compound  space group  functional  result
TiCuPSe5  No. 2  r²SCAN+rVV10  ⟨V_Bader⟩(Cu) 14.1 Å³; ⟨V_Bader⟩(Ti) 9.7 Å³; ⟨V_Bader⟩(P) 14.9 Å³; ⟨V_Bader⟩(Se) 30.2 Å³
ordered ZrI1.5Cl1.5  No. 38  r²SCAN+rVV10  ⟨V_Bader⟩(Zr) 14.2 Å³; ⟨V_Bader⟩(I) 47.2 Å³; ⟨V_Bader⟩(Cl) 32.6 Å³
ScNiSi  Pnma  r2SCAN  ⟨V_Bader⟩(Sc) 10.5 Å³; ⟨V_Bader⟩(Ni) 15.7 Å³; ⟨V_Bader⟩(Si) 17.9 Å³
Pd3IrLa2Si4  No. 115  r2SCAN  ⟨V_Bader⟩(La) 20.4 Å³; ⟨V_Bader⟩(Ir) 23.0 Å³; ⟨V_Bader⟩(Pd) 19.8 Å³; ⟨V_Bader⟩(Si) 14.5 Å³
Ca2Mn12As7  P-6  r2SCAN  ⟨V_Bader⟩(Ca) 13.3 Å³; ⟨V_Bader⟩(Mn) 13.3 Å³; ⟨V_Bader⟩(As) 23.6 Å³
CrP4O12  No. 2  r²SCAN+U  ⟨V_Bader⟩(Cr) 7.2 Å³; ⟨V_Bader⟩(P) 2.9 Å³; ⟨V_Bader⟩(O) 16.0 Å³
Fe2Ni2SrO7  No. 139  r²SCAN+U  ⟨V_Bader⟩(Sr) 16.2 Å³; ⟨V_Bader⟩(Ni) 7.8 Å³; ⟨V_Bader⟩(Fe) 7.0 Å³; ⟨V_Bader⟩(O) 11.7 Å³
Pd5Ge  No. 12  r2SCAN  ⟨V_Bader⟩(Pd) 15.4 Å³; ⟨V_Bader⟩(Ge) 12.6 Å³